DFT results

Task: estimate the DD-RSH-CAM result for a substitutional Rh impurity at the Al site in Al₂SbAs in P4̄m2 (alloy with an ordered atomic arrangement).
Answer: nearest-neighbour Rh–As distance, charge state +1 2.40 Å, displacement of Rh from the lattice site in charge state +1 0.25 Å, nearest-neighbour Rh–As distance, charge state 0 2.40 Å, displacement of Rh from the lattice site in charge state 0 0.36 Å, nearest-neighbour Rh–As distance, charge state -1 2.46 Å and displacement of Rh from the lattice site in charge state -1 0.26 Å

Task: estimate the r²SCAN result for a substitutional Rh impurity at the B site in cubic BAs in F4̄3m.
Answer: nearest-neighbour Rh–As distance, charge state +1 2.28 Å and displacement of Rh from the lattice site in charge state +1 0.07 Å